TaNbPd₂ [P4mm] by rev-vdW-DF2 → DOS within ~0.2 eV of EF 0.738 states/eV per atom, average band velocity magnitude at EF 3.738 10⁵ m/s
V₆IrNi [Pm3̄] by DFT-LDA → DOS within ~0.2 eV of EF 0.919 states/eV per atom
Nb₂CuCS₂ [P3m1], (112̄0) plane strained biaxially by -1.5%, remaining dimensions unchanged by r2SCAN meta-GGA → DOS within ~0.2 eV of EF 0.240 states/eV per atom, strain energy 8.690 meV per atom, average in-plane normal stress (+ tensile, − compressive) -6.560 GPa
NbVW₂ [Fm3̄m] by HSE06 hybrid DFT → DOS within ~0.2 eV of EF 0.630 states/eV per atom, average band velocity magnitude at EF 7.164 10⁵ m/s